formula  symmetry  case  theory  N(E) within ~0.2 eV of E_F [states/eV per atom]  mean Fermi speed [10⁵ m/s]  maximum site-projected spin moment [μB]
In2 Ni1  Fm-3m, No. 225  in the unit cell of AuIn2  LDA  0.536  8.293  0.000